nickel palladium chloride (NiPdCl6) [P-31c] by r2SCAN+U+rVV10 => ⟨V_Bader⟩(Ni) 10.0 Å³, ⟨V_Bader⟩(Pd) 12.5 Å³, ⟨V_Bader⟩(Cl) 25.4 Å³
Ti-Co-Ga compound TiCo4Ga3 [I4/mmm] by r2SCAN => ⟨V_Bader⟩(Ti) 9.1 Å³, ⟨V_Bader⟩(Co) 12.7 Å³, ⟨V_Bader⟩(Ga) 12.0 Å³
As4P3SY8 [R-3m] by r2SCAN => ⟨V_Bader⟩(Y) 15.3 Å³, ⟨V_Bader⟩(As) 32.9 Å³, ⟨V_Bader⟩(P) 31.4 Å³, ⟨V_Bader⟩(S) 28.9 Å³
potassium scandium zirconium sulfide (K3ScZr2S6) [C2/m] by r2SCAN => ⟨V_Bader⟩(K) 19.9 Å³, ⟨V_Bader⟩(Sc) 10.6 Å³, ⟨V_Bader⟩(Zr) 13.6 Å³, ⟨V_Bader⟩(S) 29.1 Å³
zinc manganese gallium sulfide (ZnMnGa4S8) [P-4] by r2SCAN => ⟨V_Bader⟩(Zn) 13.4 Å³, ⟨V_Bader⟩(Mn) 13.9 Å³, ⟨V_Bader⟩(Ga) 12.5 Å³, ⟨V_Bader⟩(S) 27.8 Å³
lithium cadmium fluoride (LiCd4F10) [C2/m] by r2SCAN => ⟨V_Bader⟩(Li) 3.1 Å³, ⟨V_Bader⟩(Cd) 13.6 Å³, ⟨V_Bader⟩(F) 12.8 Å³
Cs3Rb3CaCl8 [R-3m] by r2SCAN+rVV10 => ⟨V_Bader⟩(Cs) 38.6 Å³, ⟨V_Bader⟩(Rb) 28.5 Å³, ⟨V_Bader⟩(Ca) 13.3 Å³, ⟨V_Bader⟩(Cl) 37.6 Å³
Ca-Pt-In compound CaPtIn3 [Pnma] by r2SCAN => ⟨V_Bader⟩(Ca) 15.4 Å³, ⟨V_Bader⟩(Pt) 26.3 Å³, ⟨V_Bader⟩(In) 25.6 Å³
cesium silver selenide (CsAgSe) [Cmcm] by r2SCAN+rVV10 => ⟨V_Bader⟩(Cs) 41.7 Å³, ⟨V_Bader⟩(Ag) 27.7 Å³, ⟨V_Bader⟩(Se) 43.5 Å³
barium gadolinium oxide (BaGdO3) [R-3c] by r2SCAN => ⟨V_Bader⟩(Ba) 24.2 Å³, ⟨V_Bader⟩(Gd) 13.5 Å³, ⟨V_Bader⟩(O) 15.3 Å³
Sr2PdGe [R3m] by r2SCAN+rVV10 => ⟨V_Bader⟩(Sr) 36.5 Å³, ⟨V_Bader⟩(Pd) 29.5 Å³, ⟨V_Bader⟩(Ge) 33.0 Å³
Na3MoO4F [Pnma] by r2SCAN => ⟨V_Bader⟩(Na) 8.5 Å³, ⟨V_Bader⟩(Mo) 11.6 Å³, ⟨V_Bader⟩(O) 20.2 Å³, ⟨V_Bader⟩(F) 14.9 Å³
BKS4U [P21/m] by r2SCAN => ⟨V_Bader⟩(K) 21.6 Å³, ⟨V_Bader⟩(U) 19.2 Å³, ⟨V_Bader⟩(B) 3.8 Å³, ⟨V_Bader⟩(S) 28.2 Å³
barium gadolinium cadmium sulfide (Ba4Gd2Cd3S10) [Cmc21] by r2SCAN+rVV10 => ⟨V_Bader⟩(Ba) 26.2 Å³, ⟨V_Bader⟩(Gd) 16.8 Å³, ⟨V_Bader⟩(Cd) 19.1 Å³, ⟨V_Bader⟩(S) 30.2 Å³
Nb5WMo4 [P4/mmm] by r2SCAN => ⟨V_Bader⟩(Nb) 14.9 Å³, ⟨V_Bader⟩(W) 19.4 Å³, ⟨V_Bader⟩(Mo) 18.2 Å³
Au-Zn-Ga compound Au2Zn8Ga [C2/m] by r2SCAN => ⟨V_Bader⟩(Au) 20.7 Å³, ⟨V_Bader⟩(Zn) 13.7 Å³, ⟨V_Bader⟩(Ga) 17.2 Å³
rubidium sulfide (Rb2S5) [P212121] by r2SCAN+rVV10 => ⟨V_Bader⟩(Rb) 26.8 Å³, ⟨V_Bader⟩(S) 28.1 Å³
Ni-Ga compound Ni13Ga2 [P-1] by r2SCAN => ⟨V_Bader⟩(Ni) 10.8 Å³, ⟨V_Bader⟩(Ga) 11.0 Å³
Mg-V-Co compound MgVCo2 [P4/mmm] by r2SCAN => ⟨V_Bader⟩(Mg) 5.6 Å³, ⟨V_Bader⟩(V) 9.9 Å³, ⟨V_Bader⟩(Co) 18.3 Å³
Y-V-Co compound Y3VCo8 [R3m] by r2SCAN => ⟨V_Bader⟩(Y) 14.7 Å³, ⟨V_Bader⟩(V) 12.0 Å³, ⟨V_Bader⟩(Co) 15.4 Å³
Cs2Pu3O8(TeO3)2 [P-1] by r2SCAN+U => ⟨V_Bader⟩(Cs) 37.0 Å³, ⟨V_Bader⟩(Pu) 14.1 Å³, ⟨V_Bader⟩(Te) 23.7 Å³, ⟨V_Bader⟩(O) 16.4 Å³
thallium aluminum bromide (Tl3AlBr6) [Cmc21] by r2SCAN+rVV10 => ⟨V_Bader⟩(Tl) 33.8 Å³, ⟨V_Bader⟩(Al) 5.3 Å³, ⟨V_Bader⟩(Br) 41.3 Å³
vanadium chromium silicide (V2Cr3Si3) [Ibam] by r2SCAN => ⟨V_Bader⟩(V) 10.3 Å³, ⟨V_Bader⟩(Cr) 11.1 Å³, ⟨V_Bader⟩(Si) 15.9 Å³
nickel rhodium arsenide (NiRhAs4) [P21/c] by r2SCAN => ⟨V_Bader⟩(Ni) 12.0 Å³, ⟨V_Bader⟩(Rh) 16.5 Å³, ⟨V_Bader⟩(As) 18.0 Å³
Ta-Ru-Pd compound Ta2RuPd6 [C2/m] by r2SCAN => ⟨V_Bader⟩(Ta) 12.9 Å³, ⟨V_Bader⟩(Ru) 15.5 Å³, ⟨V_Bader⟩(Pd) 15.9 Å³
Pd-Cu-In compound Pd6CuIn3 [P21/m] by r2SCAN => ⟨V_Bader⟩(Pd) 17.1 Å³, ⟨V_Bader⟩(Cu) 12.2 Å³, ⟨V_Bader⟩(In) 15.2 Å³
Sc-Pd-In compound Sc6PdIn3 [P21/m] by r2SCAN => ⟨V_Bader⟩(Sc) 13.8 Å³, ⟨V_Bader⟩(Pd) 34.1 Å³, ⟨V_Bader⟩(In) 34.5 Å³
nickel aluminum selenide (NiAl2Se4) [R-3m] by r2SCAN+rVV10 => ⟨V_Bader⟩(Ni) 11.5 Å³, ⟨V_Bader⟩(Al) 6.5 Å³, ⟨V_Bader⟩(Se) 33.2 Å³
La2SbSe5 [Pbam] by r2SCAN+rVV10 => ⟨V_Bader⟩(La) 21.2 Å³, ⟨V_Bader⟩(Sb) 20.1 Å³, ⟨V_Bader⟩(Se) 28.7 Å³
V-Co-Rh compound V2CoRh [P4/mmm] by r2SCAN => ⟨V_Bader⟩(V) 10.0 Å³, ⟨V_Bader⟩(Co) 13.8 Å³, ⟨V_Bader⟩(Rh) 16.8 Å³
Sr-Ca-Cu compound Sr3CaCu [Pm-3m] by r2SCAN => ⟨V_Bader⟩(Sr) 31.2 Å³, ⟨V_Bader⟩(Ca) 76.8 Å³, ⟨V_Bader⟩(Cu) 55.0 Å³
Rb2VSeS2 [C2/m] by r2SCAN+rVV10 => ⟨V_Bader⟩(Rb) 28.7 Å³, ⟨V_Bader⟩(V) 10.6 Å³, ⟨V_Bader⟩(Se) 43.5 Å³, ⟨V_Bader⟩(S) 35.6 Å³